DFT results

1. orthorhombic BiCs4AsSb4 in Fmm2, keeping the Fr4BiAsSb4 lattice: r²SCAN minimum optical phonon frequency ω_min at the Γ point (imaginary modes negative) 10.65 1/cm
2. orthorhombic V3MoC4 in Pmm2: PET-OMat-S (machine-learned potential) minimum optical phonon frequency ω_min at the Γ point (imaginary modes negative) 109.8 1/cm
3. tetragonal AlHfC2 in P4/mmm: PET-MAD-S 1.6 (machine-learned potential) minimum optical phonon frequency ω_min at the Γ point (imaginary modes negative) 232.6 1/cm
4. Cd4S3Te in Cm: HSE minimum optical phonon frequency ω_min at the Γ point (imaginary modes negative) 34.57 1/cm